At the r2SCAN+U level, Y2NiTiO6 in P2_1/c (at 300 K) shows a wavenumber below which modes carry 50% of the heat in a polycrystal with 100 nm grains of 85 cm^-1 and a wavenumber below which modes carry 90% of the heat in a polycrystal with 100 nm grains of 259 cm^-1.
According to DFT (r2SCAN), Al2CS in P-4m2 (at 600 K) has a wavenumber below which modes carry 50% of the heat in a polycrystal with 100 nm grains of 180 cm^-1 and a wavenumber below which modes carry 90% of the heat in a polycrystal with 100 nm grains of 308 cm^-1.
At the DFT (r2SCAN) level, YBS3 in P2_1/c (at 600 K) shows a wavenumber below which modes carry 50% of the heat in a polycrystal with 100 nm grains of 55 cm^-1 and a wavenumber below which modes carry 90% of the heat in a polycrystal with 100 nm grains of 148 cm^-1.
At the r2SCAN+U level, UB4O8 in C2/c (at 600 K) shows a wavenumber below which modes carry 50% of the heat in a polycrystal with 100 nm grains of 185 cm^-1 and a wavenumber below which modes carry 90% of the heat in a polycrystal with 100 nm grains of 649 cm^-1.